{"compound": "ZrSi4C5", "space_group": "No. 82", "method": "HSE06@PBE", "theoretical band gap [eV]": 2.56}
{"compound": "LaTiO3", "space_group": "I4/mcm", "method": "DFT (r2SCAN)", "theoretical band gap [eV]": 0.00, "lab value": "LaTiO3 (orthorhombic perovskite, Pnma): band gap = 0.2 eV (Mott gap)"}
{"compound": "Ni9FeMn2", "space_group": "No. 65", "method": "DFT (LDA)", "theoretical band gap [eV]": 0.00}
{"compound": "PbHfBa2O6", "space_group": "No. 123", "method": "DFT (PBEsol)", "theoretical band gap [eV]": 0.50}